r2SCAN run on Rh self-diffusion along the Σ5 (001) twist grain boundary in fcc Rh (remark: this method missed its lab check; may depend on the cell's width) finished: E_m^SIA along [310] for Rh = 0.44 eV, E_m^SIA along [-130] for Rh = 0.44 eV